Calculations on AgLaF4 [P4/mmm, tetragonal] with DFT (PBEsol) yield a bulk modulus B_0 of 75 GPa.
With MACE-MPA-0 (machine-learned potential), we obtain for γ′-trinickel aluminide (+1.6% biaxial strain in the (001) plane, other dimensions held) a lowest Γ-point phonon frequency excluding acoustic modes (imaginary reported as negative) of 167.2 cm^-1.